r²SCAN+rVV10 predicts that a shorted capacitor of wurtzite Al0.67Sc0.33N (0001) between Ti-ended TiN(111) electrodes (10 cation planes thick, ordered alloy with zigzag chains of the rarer cation, rock-salt TiN strained to fit the film, abrupt single-domain model, at the interface that the polarization points away from) (remark: not checked against measurements; the electrode is strained by up to 5.6%) has an areal density of contacts from the film's Sc to the electrode's Ti of 14.5 per nm², a shortest length of contacts from the film's Sc to the electrode's Ti of 2.69 Å and a mean length of contacts from the film's Sc to the electrode's Ti of 3.18 Å.
r²SCAN+rVV10 predicts that a wurtzite-structured Al₀.₆₇Sc₀.₃₃N(0001) thin film with titanium-terminated TiB₂(0001) top and bottom electrodes shorted together (8 cation planes thick, ordered alloy with zigzag chains of the rarer cation, AlB2-type TiB2 strained to fit the film, abrupt single-domain model, at the interface that the polarization points away from) (remark: not checked against measurements; the electrode is strained by up to 6.8%) has an areal density of contacts from the film's Sc to the electrode's Ti of 14.5 per nm², a shortest length of contacts from the film's Sc to the electrode's Ti of 2.69 Å and a mean length of contacts from the film's Sc to the electrode's Ti of 3.19 Å.
r²SCAN+rVV10 predicts that a shorted capacitor of wurtzite Al0.67Sc0.33N (0001) between Ti(0001) electrodes (8 cation planes thick, ordered alloy with zigzag chains of the rarer cation, hcp Ti strained to fit the film, single domain, at the interface that the polarization points toward) (remark: not checked against measurements; an electrode reconstructed; an interface reacted) has an areal density of contacts from the film's Sc to the electrode's Ti of 25.3 per nm², a shortest length of contacts from the film's Sc to the electrode's Ti of 2.94 Å and a mean length of contacts from the film's Sc to the electrode's Ti of 3.23 Å.